First-principles data

PbGeP₂S₆ (#4)
functional: HSE06+D3
E_f: -0.40 eV/atom

2H-AgCoO2 (P63/mmc)
functional: HSE06
computed minimum direct band gap: 3.49 eV

Na₃YBr₆ (sodium yttrium bromide) (#163)
functional: r2SCAN+rVV10
computed VBM–CBM gap: 4.70 eV

CF₃AsH₂ adsorbed on a Ge–Ge dimer of the Si(100) surface under −2% strain
functional: PySCF (PBE-D3)
binding energy for molecular adsorption: 0.579 eV
hydrogen transfer barrier: 0.370 eV
dissociated-state binding energy Eb: 2.15 eV
energy release on dissociation of the adsorbed molecule: 1.57 eV